Computed values

Crystal	Symmetry	System	Functional	Formation energy from the elements [eV per atom]	measured
FeO	C2/c, no. 15	-	r²SCAN+U	-1.42	FeO (Fm-3m): formation enthalpy = -272 kJ/mol
K2OsI6	P21/c	-	r2SCAN meta-GGA	-0.72	-
rhombohedral KIO<sub>3</sub>	R3m, no. 160	-	r2SCAN meta-GGA	-0.99	KIO3 (P1): formation enthalpy = -501.4 kJ/mol (298 K)
TlReO<sub>4</sub>	P4/nbm, no. 125	-	r2SCAN meta-GGA	-1.63	-
Rb2LiSb	Cmcm	-	r²SCAN+rVV10	-0.60	-
RbCuF<sub>4</sub>	Pmmn, no. 59	-	r2SCAN meta-GGA	-2.21	-
BaSrMn<sub>3</sub>As<sub>4</sub>	Imm2, no. 44	-	r2SCAN meta-GGA	-0.94	-
Ta<sub>2</sub>VOs<sub>3</sub>	P6<sub>3</sub>/mmc, no. 194	-	r2SCAN meta-GGA	-0.26	-
Eu<sub>2</sub>CoRhN<sub>2</sub>	Pmmm, no. 47	-	r2SCAN meta-GGA	-0.77	-
NaFeO<sub>2</sub>	P6<sub>3</sub>mc, no. 186	-	r²SCAN+U	-1.76	Na2Fe2O4 (phase not stated): formation enthalpy = -1330.5 kJ/mol (298 K)
Te2S7	C2	-	r²SCAN+rVV10	0.04	-
BaCuH<sub>3</sub>	P6<sub>3</sub>mc, no. 186	-	r2SCAN meta-GGA	-0.38	-
K<sub>3</sub>NiF<sub>6</sub>	P4/m, no. 83	-	r²SCAN+U	-2.63	-
Hg<sub>3</sub>CrSe<sub>2</sub>F<sub>6</sub>	P-3m1, no. 164	-	r²SCAN+U+rVV10	-1.64	-
Y<sub>3</sub>Co<sub>3</sub>Fe<sub>2</sub>O<sub>12</sub>	Ia-3d, no. 230	-	r²SCAN+U	-2.37	-
ThMg<sub>16</sub>Al<sub>12</sub>	I-43m, no. 217	-	r2SCAN meta-GGA	-0.06	-
Sr<sub>4</sub>SiI<sub>4</sub>	C2/m, no. 12	-	r²SCAN+rVV10	-1.47	-
KAuTe	Pmc21	-	GGA-PBE	-0.67	-
Be<sub>24</sub>B<sub>4</sub>C<sub>11</sub>	Imm2, no. 44	-	r²SCAN+rVV10	-0.23	-
MgV<sub>2</sub>O<sub>4</sub>	I4<sub>1</sub>/amd, no. 141	-	r2SCAN meta-GGA	-2.77	-
KIF<sub>4</sub>	I4/mcm, no. 140	-	GGA-PBE	-1.95	-
Co3PdF12	P-1	-	r²SCAN+U	-1.98	-
MnNi<sub>4</sub>P	Cmcm, no. 63	-	r2SCAN meta-GGA	-0.33	-
PbLa<sub>2</sub>ReO<sub>6</sub>	C2, no. 5	non-spin-polarized	r2SCAN meta-GGA	-2.58	-
Fe4IrP	P-3m1	-	r2SCAN meta-GGA	-0.11	-
K<sub>2</sub>CrO<sub>4</sub>	C2/m, no. 12	-	r2SCAN meta-GGA	-2.14	K2CrO4 (Pnma): formation enthalpy = -1403.7 kJ/mol (298 K)
SrAl<sub>2</sub>O<sub>4</sub>	C2, no. 5	-	r2SCAN meta-GGA	-3.20	SrAl2O4 (P21): formation enthalpy = -554.98 kcal/mol (298 K)
Mg<sub>3</sub>Ni<sub>2</sub>Si	Fd-3m, no. 227	-	r2SCAN meta-GGA	-0.36	-
CaMn2Sb2	I4/mmm	-	r²SCAN+rVV10	-0.54	-
MoNi	P2<sub>1</sub>/m, no. 11	non-spin-polarized	r2SCAN meta-GGA	0.01	-
Ti<sub>3</sub>B<sub>4</sub>C	P6<sub>3</sub>/mmc, no. 194	-	r2SCAN meta-GGA	-1.07	-
SrNb<sub>3</sub>O<sub>6</sub>	P6<sub>3</sub>22, no. 182	non-spin-polarized	r2SCAN meta-GGA	-2.87	-